First-principles data

Compound & Space group & Case & Method & Remark & Result \\
\hline
K2ZnSi2O6 & C2221 & - & r²SCAN+rVV10 & - & formation energy -2.61 eV/atom \\
CaLaCrTiO₆ & Pc & - & HSE06, on the structure from r²SCAN+U & - & electronic permittivity in HSE06 4.95 \\
lanthanum yttrium germanide LaY₂Ge₄ & Immm & - & r2SCAN & - & formation energy -0.87 eV/atom \\
lanthanum zinc silicide La₆ZnSi₂ & Immm & - & r2SCAN & - & magnetic moment 0.00 μB/atom \\
MgTeO₄ & P2₁/c & - & HSE06 & - & calculated band gap 3.35 eV \\
bismuth manganese sulfide Bi₂MnS₄ & C2/m & - & r²SCAN+rVV10 & - & free path beyond which half of the heat is carried at 300 K by the Boltzmann equation in r2SCAN 16.7 nm; share of the heat-carrying phonons' scattering that is by four-phonon collisions at 300 K by the Boltzmann equation in r2SCAN 10.0 % \\
schafarzikite-type MgSb₂O₄ & - & - & r2SCAN & - & magnetic moment 0.00 μB/atom \\
Y3CuAl3Si2 & P-62m & (10-10) surface & r2SCAN & - & surface energy 1.25 J/m2 \\
Ag2CdSiTe4 & I-42m & - & r²SCAN+rVV10 & - & density 5.81 g/cm³; energy above competing phases 13 meV/atom; cohesive energy 2.99 eV/atom \\
scandium zirconium nitride Sc₂ZrN₃ & Immm & (103) surface plane & PBEsol & - & surface energy 1.47 J/m2 \\
La3IrSn & Pnma & (301) surface & r2SCAN & - & surface energy 0.83 J/m2 \\
RbRh2As2 & I4/mmm & - & r²SCAN, intrinsic part, bands filled at 300 K & - & spin Hall conductivity in r2SCAN with the spin along its own flow 69 ħ/e S/cm; spin Hall conductivity in r2SCAN 27 ħ/e S/cm \\
silver indium sulfide AgInS₂ & Pna2₁ & - & HSE06 with spin-orbit coupling where it matters, at 300 K & - & density-of-states mass of the electrons in HSE06 0.17 mₑ \\
lutetium zirconium germanide LuZrGe₄ & Amm2 & (013) surface plane & r2SCAN & - & surface energy 1.21 J/m2 \\
intermetallic TiW & Cmmm & - & r2SCAN & the magnetic order is undecided & largest atomic moment 0.10 μB; magnetisation 0.05 T; size of the spin polarisation at Fermi level 3 %; lead of parallel spins over the best other order 0.0 meV per magnetic atom \\
actinium manganese oxide AcMnO₃ & Pm-3m & double counting: following, bands: pbesol, kelvin: 600 & PBEsol+DMFT at 600 K & - & resistivity's change with a tenth of the assumed scattering rate 5 %; paramagnet's power factor at 600 K by DMFT 0.0 μW/(cm K²); paramagnet's electronic thermal conductivity at 600 K by DMFT 2.3 W/(m K) \\
Mg2Ir6B & Fm-3m & - & r2SCAN & - & width of the hyperbolic range of photon energy 0.00 eV; chroma C* 11; lightness L* 84; redness a* -4; yellowness b* 10; least plasma energy over polarisations 4.61 eV \\
full-Heusler Sr₂AuBi & - & - & r²SCAN+rVV10 & - & volume 30.9 Å³/atom \\
BS & R3m & - & MPB, on r²SCAN with the gap of HSE06 & - & shortest wavelength at which a waveguide's dispersion is anomalous 509 nm \\
magnesium rhodium arsenide Mg₄Rh₇As₆ & Im-3m & anion: As & r2SCAN & - & energy of hydrolysis to AsH3 -1.41 eV per H₂O \\
titanium niobium carbide TiNb₅C₅ & C2/m & - & r2SCAN & - & mean ε2 of the transitions between bands from 800 to 2500 nm 34.1; mean absorption of a small sphere in water from 700 to 1350 nm 5.1 μm² per μm³; mean absorption of a small sphere in water from 400 to 700 nm 13.0 μm² per μm³ \\
TiVN2 & R-3m & - & r2SCAN & - & magnetic moment 0.00 μB/atom \\
SrNb₂O₃(PO₄)₂ & R-3c & - & HSE06 & - & calculated least direct gap 3.95 eV; density 3.97 g/cm³; energy above competing phases 24 meV/atom \\
CdAl₄Sb₄S & R3m & - & r²SCAN+rVV10 with the gap of HSE06, with independent particles & - & film's extinction coefficient k at 193 nm 2.43; film's refractive index n at 193 nm 1.24 \\